At the PBEsol on HSE06 geometries level, N on O's site in hexagonal La2O3 (P-3m1) (charge 0, spin 1/2, on the O site with 6 La at a mean 2.73 Å, about D3d symmetry) shows a combined contribution of all lanthanum atoms to the net spin magnetisation of 0.04 electrons, a combined contribution of all nitrogen atoms to the net spin magnetisation of 0.84 electrons and a combined contribution of all oxygen atoms to the net spin magnetisation of 0.11 electrons.